DFT results

trigonal Mo3 Se5 Te3 V1 [P3m1] | rVV10 | net moment: 0.1 μB/atom
monoclinic H2 Mn1 O2 [C2/m], biaxial ε∥ = -3%, (001) plane | LDA+U | net moment: 0.0 μB/atom
cubic Co4 Ir1 Zr1 [F4̄3m] | DFT-LDA | net moment: 0.9 μB/atom
MgMnSe2 [P-4m2], -1% biaxial strain in the (001) plane | mTASK | net moment: 1.2 μB/atom